Simulation summary

formula, space group, system, method, remark, result
orthorhombic AlGaAg2Sr, No. 44, on the lattice of SrAg2GaSn, BEEF-vdW, -, computed Eg 0.00 eV
Ti, P6/mmm, -1.5% uniaxial strain along [0001], PET-MAD-S 1.6 (machine-learned potential), -, "ΔE vs. the undeformed cell 2.384 meV per atom; σ (uniaxial, tension positive) -2.994 GPa"
Rb2MgSiSe4, I-42m, on the lattice of Rb2MgSiS4, hybrid DFT (HSE06), -, computed Eg 3.86 eV
TaTi3C2N2, P3m1, -, DFT-PBEsol, -, "min. optical phonon freq. at Γ (imag. as negative) 95.44 1/cm; ab-plane electron-phonon resistivity at 300 K 33.12 uOhm cm; ρc (phonon-limited, 300 K) 30.23 uOhm cm; electron-phonon coupling parameter 0.440; electronic mean free path ℓ at 300 K 5.103 nm"
orthorhombic Zn2HgSeTe2, No. 44, "+1% uniaxial strain along [010], other dimensions held", BEEF-vdW, -, computed Eg 0.00 eV
monoclinic HfTeSe, No. 12, -, HSEsol, -, computed Eg 0.29 eV
trigonal Ca3S2Se, No. 164, -, WC, -, effective mass of electrons 0.41 m0
CaAlF6, Fm-3m, -, WC, -, formation enthalpy -3.14 eV/atom
trigonal Al2ZrSrBa2O9, No. 164, -, MACE-MPA-0 (machine-learned potential), -, compression modulus 142 GPa
trigonal Ti2VSiC4, No. 156, -, hybrid DFT (HSE06), -, formation enthalpy -0.15 eV/atom
rhombohedral AlCuSr2, No. 160, -, PET-OMat-S (machine-learned potential), -, isotropic shear modulus μ (Hill approximation) 10.29 GPa; Young's modulus E in the Hill approximation 27.23 GPa; elastic tensor component C11 47.35 GPa; elastic tensor component C12 25.40 GPa; elastic tensor component C13 14.88 GPa; elastic tensor component C33 33.54 GPa
monoclinic ordered Ba0.25Sr0.5Ca0.25Te, No. 10, "+1% biaxial strain in the (100) plane, other dimensions held", DFT-PBEsol, -, min. optical phonon freq. at Γ (imag. as negative) 45.44 1/cm; mean electronic dielectric constant ε∞ 6.346; zero-frequency electronic refractive index (directional average) 2.519
monoclinic Sr2SiF8, No. 12, -, hybrid DFT (HSE06), -, distance from silicon to the closest atom in its first coordination shell 1.654 Å; maximum first-shell Si–neighbour separation r_max 1.719 Å
orthorhombic AlNb, No. 65, -, PET-MAD-S 1.6 (machine-learned potential), -, cell volume per atom 16.6 Å³/atom
Ta2Nb2VN5, P3m1, -, PET-OMAD-S (machine-learned potential), -, cell volume per atom 10.2 Å³/atom
LiFeSn2O6, R3, -, WC, not the ground state; doubtful: it includes the strain energy of another functional's geometry, formation enthalpy -1.60 eV/atom